DFT results

In4Mg3La2 (space group Cmce, #64) was studied in r²SCAN, where its La-site Vzz equals 7.06 ×10²¹ V/m², its asymmetry parameter η of the La EFG tensor equals 0.17, its magnitude of CQ(La) equals 35.1 MHz and its max. NQR freq. (La) equals 7.51 MHz.

Within r²SCAN, SrNi2 (space group C2/m) is found to have a Sr-site Vzz of -8.91 ×10²¹ V/m², an asymmetry parameter η of the Sr EFG tensor of 0.70, a magnitude of CQ(Sr) of 65.7 MHz and a max. NQR freq. (Sr) of 10.5 MHz.

Within r²SCAN, NbFeAl (space group Imma) is found to have an Al-site Vzz of 1.54 ×10²¹ V/m², an asymmetry parameter η of the Al EFG tensor of 0.75, a magnitude of CQ(Al) of 5.45 MHz and a max. NQR freq. (Al) of 1.50 MHz.

filled skutterudite Ru4CaAs12 was studied in r²SCAN, where its Ca-site Vzz equals 0.00 ×10²¹ V/m², its Ru-site Vzz equals 8.06 ×10²¹ V/m², its asymmetry parameter η of the Ru EFG tensor equals 0.00, its magnitude of CQ(Ru) equals 89.6 MHz, its max. NQR freq. (Ru) equals 26.9 MHz and its As-site Vzz equals -13.4 ×10²¹ V/m².